First-principles data

We ran DFT-r2SCAN on Ag2ZnSiSSe3 [Cm] (-2.4% (100) biaxial strain) and found that its lowest optical phonon at the zone centre (negative if imaginary) is 37.09 cm⁻¹.